r²SCAN predicts that BeZn2Te3 (space group Cmc21) has a formation energy from the elements of -0.52 eV per atom. r2SCAN+rVV10 gives NiAg2Mn2O6 (space group R3) (remark: doubtful: it includes the strain energy of another functional's geometry) a formation energy from the elements of -1.42 eV per atom. PET-MAD-S 1.6+D3(BJ) (machine-learned potential) predicts that GeCl2F2 (space group Fdd2) has a formation energy from the elements of -1.83 eV per atom. r²SCAN predicts that Sb7GaP2As6 (space group Pmm2) has a formation energy from the elements of 0.20 eV per atom. LDA predicts that Mg2Ga2S5 (space group P-3m1) (remark: doubtful: it includes the strain energy of another functional's geometry) has a formation energy from the elements of -1.13 eV per atom. GGA-PBEsol gives Zr3TiTa2Ge4 (space group Amm2) a formation energy from the elements of -0.75 eV per atom. GAM gives MgCd2ZnS4 (space group P-42m) a formation energy from the elements of -0.70 eV per atom. rev-vdW-DF2 predicts that HfSnS2Te2 (space group P-3m1) has a formation energy from the elements of -0.65 eV per atom. WC predicts that Ta5WCo4 (space group P4/mmm) (remark: doubtful: it includes the strain energy of another functional's geometry) has a formation energy from the elements of -0.09 eV per atom. AM05 gives Pt4NiAg (space group P4/mmm) (spins ferromagnetic) (remark: doubtful: it includes the strain energy of another functional's geometry) a formation energy from the elements of -0.01 eV per atom. GGA-PBEsol gives ZnAl2GeO6 (space group P-6m2) a formation energy from the elements of -2.06 eV per atom. rSCAN predicts that TiPt2Se6 (space group C2/m) (remark: doubtful: it includes the strain energy of another functional's geometry) has a formation energy from the elements of -0.68 eV per atom. HSE06 predicts that Mg2Hg3S4Se (space group Imm2) has a formation energy from the elements of -0.74 eV per atom. MACE-MPA-0 (machine-learned potential) predicts that Mg2Sn2P3Sb (space group C2) has a formation energy from the elements of -0.25 eV per atom. r2SCAN+D3(BJ) gives C16H48Ge4Tl2P2 (space group P-1) (remark: doubtful: the cell isn't fully relaxed) a formation energy from the elements of -0.14 eV per atom. revTPSS gives MgZr2Mo (space group P4/mmm) a formation energy from the elements of -0.01 eV per atom.